Simulation summary

ZnGeSbAs in Cc by r2SCAN+rVV10 => net moment 0.00 μB/atom
Zr2Si in I4/mcm by DFT-r2SCAN => density 6.01 g/cm³, energy above competing phases -46 meV/atom, cohesive energy 6.18 eV/atom, states at Fermi level 0.44 per eV per atom; vs experiment: density 5.99 g/cm³
wurtzite-stannite Cu2MgSiSe4 by DFT-HSE06 => complexity factor of the holes in HSE06 1.2, hole mass in HSE06, in the lightest direction 0.36 mₑ, hole mass in HSE06, in the heaviest direction 1.80 mₑ, least vertical distance from the holes' band to the next, near its edge, in HSE06 0.13 eV, assured complexity factor of the holes in HSE06 1.2, assured density-of-states mass of the holes in HSE06 0.87 mₑ
monoclinic Gd3BiO3 in C2/m by r2SCAN+rVV10 => net moment 0.00 μB/atom
KBi5Nb4O18 in Cm, (11-1) surface by DFT-r2SCAN => surface energy 0.75 J/m2
monoclinic bismuth disulfide (BiS2) in C2/m, (31-2) face by r2SCAN+D4 => surface energy 0.42 J/m2
monoclinic Ca2YNbO6 in P21/c by DFT-r2SCAN => volume 13.1 Å³/atom
triclinic NaSr3Zr4(AsO4)8 in P1 by r2SCANh (remark: the magnetic order is undecided) => largest atomic moment 0.44 μB, magnetisation 0.02 T
tetragonal CuZn2GaS4 in I-42m by the study of doping limits (r2SCAN+rVV10, against HSE06's band edges) => n-type doping limit below the conduction-band bottom 0.91 eV, p-type doping limit above the valence-band top 0.35 eV
trigonal Mg3TeSe2 in P-3m1, (01-12) face by r2SCAN+rVV10 => ionization energy 4.59 eV
CrSe2 in P-3m1 by optB88-vdW => density 5.68 g/cm³, energy above competing phases -9 meV/atom, states at Fermi level 0.59 per eV per atom
Mg2CdZnSe4 in I-42m by DFT-r2SCAN => density 4.35 g/cm³, energy above competing phases 9 meV/atom, cohesive energy 3.14 eV/atom